SevenNet-0 (machine-learned potential) predicts that rhombohedral Tl3TeO3F3 in R3 (remark: doubtful: it relaxed to a cell whose proportions differ from the given one's by over 8%; without LO-TO splitting) has a highest Γ-point phonon frequency of 686 1/cm.